Simulation summary

formula & space group & functional & ωp [eV] & vF,rms [×10⁵ m/s] & figure of merit ρ0λ [×10⁻¹⁶ Ω m²] & ωp,min [eV] & highest plasma frequency ωp in any direction [eV] & ρ × λ (best axis) [×10⁻¹⁶ Ω m²] \\
\hline
CuLa8Sn2 & C2/m, no. 12 & DFT (r2SCAN) & 1.83 & 2.02 & 32.4 & 1.48 & 2.01 & 28.2 \\
Cm2Sb & I4/mmm, no. 139 & r2SCAN+rVV10 & 3.23 & 4.30 & 22.7 & 2.39 & 3.57 & 19.0 \\
BiMg3Rh & Pm, no. 6 & DFT (r2SCAN) & 3.48 & 5.55 & 24.8 & 2.03 & 4.63 & 15.5 \\
In5RuSc & P4/mmm, no. 123 & DFT (r2SCAN) & 4.25 & 6.05 & 17.1 & 3.96 & 4.38 & 15.8 \\